{"compound": "hexagonal ZrCoHg", "space_group": "P6̄2m", "method": "r2SCAN", "remark": "doubtful: the cell isn't fully relaxed", "formation energy [eV/atom]": -0.1}
{"compound": "HfTi3S2Se4Te2", "space_group": "Cm", "method": "r²SCAN+D3(BJ)", "formation energy [eV/atom]": -1.3}
{"compound": "monoclinic TaS₅", "space_group": "P2₁/m", "system": "two-dimensional structure, 1-layer", "method": "rVV10", "formation energy [eV/atom]": -0.5}
{"compound": "tetragonal V₃Mo₂Pd", "space_group": "P4/mmm", "method": "r2SCAN", "formation energy [eV/atom]": -0.1}
{"compound": "rhombohedral La₃YNi₁₄", "space_group": "R3m", "method": "r²SCAN+rVV10", "remark": "doubtful: it includes the strain energy of another functional's geometry", "formation energy [eV/atom]": -0.3}
{"compound": "Ta3NbRu12", "space_group": "Im-3m", "method": "PBEsol", "formation energy [eV/atom]": -0.2}
{"compound": "YHfP2", "space_group": "R-3m", "method": "PBEsol", "formation energy [eV/atom]": -1.5}
{"compound": "hexagonal CaSb", "space_group": "P6₃/mmc", "method": "PET-OMat-S (machine-learned potential)", "formation energy [eV/atom]": -0.9}
{"compound": "orthorhombic B₅P₂AsSb₂", "space_group": "Imm2", "method": "PET-OMAD-S+D3(BJ) (machine-learned potential)", "formation energy [eV/atom]": 0.0}
{"compound": "hexagonal Ti₂Al", "space_group": "P6₃/mmc", "method": "PET-OMat-S (machine-learned potential)", "formation energy [eV/atom]": -0.3}
{"compound": "orthorhombic Ba₈Cu₃Au₃Zn₂", "space_group": "Fmm2", "method": "PET-OMAD-S (machine-learned potential)", "formation energy [eV/atom]": -0.3}
{"compound": "orthorhombic ordered InAs₀.₅Sb₀.₅", "space_group": "Pmc2₁", "method": "r²SCAN+SOC", "remark": "doubtful: it includes the strain energy of another functional's geometry", "formation energy [eV/atom]": -0.3}
{"compound": "RbHS", "space_group": "Cmcm", "method": "BLYP", "remark": "doubtful: it includes the strain energy of another functional's geometry", "formation energy [eV/atom]": -0.8, "observed": "RbHS (R-3m): formation enthalpy = -0.902 eV/atom (298 K)"}
{"compound": "InCrS3", "space_group": "Cmc21", "method": "HSE06", "remark": "doubtful: it includes the strain energy of another functional's geometry", "formation energy [eV/atom]": -0.8}
{"compound": "tetragonal NiAuSn₄", "space_group": "P4/mmm", "method": "PBEsol", "formation energy [eV/atom]": -0.2}
{"compound": "hexagonal LuCuAl", "space_group": "P6̄2m", "method": "r2SCAN", "formation energy [eV/atom]": -0.5}
{"compound": "HgZn2S2Te", "space_group": "P3m1", "method": "r2SCAN", "formation energy [eV/atom]": -0.6}
{"compound": "tetragonal BaCu₂Sb₂", "space_group": "P4/nmm", "method": "PET-MAD-S 1.6 (machine-learned potential)", "formation energy [eV/atom]": -0.6}
{"compound": "Sc3FeIn3Ge2", "space_group": "P-62m", "method": "LDA", "remark": "doubtful: it includes the strain energy of another functional's geometry", "formation energy [eV/atom]": -0.5}
{"compound": "monoclinic Cd₃Zn₃S₂Se₄", "space_group": "Pm", "method": "r2SCAN", "formation energy [eV/atom]": -0.8}
{"compound": "orthorhombic GaAlSe₃", "space_group": "Cmc2₁", "method": "LDA", "remark": "doubtful: it includes the strain energy of another functional's geometry", "formation energy [eV/atom]": -0.7}
{"compound": "monoclinic ZrVSnSe₆", "space_group": "Cm", "system": "two-dimensional structure, 1-layer", "method": "r²SCAN+D3(BJ)", "formation energy [eV/atom]": -0.8}
{"compound": "trigonal NaIrS₂", "space_group": "P3̄m1", "method": "LAK", "remark": "doubtful: it includes the strain energy of another functional's geometry", "formation energy [eV/atom]": -0.9}
{"compound": "orthorhombic Zn₂NI", "space_group": "Pnma", "method": "PBEsol", "formation energy [eV/atom]": -0.3}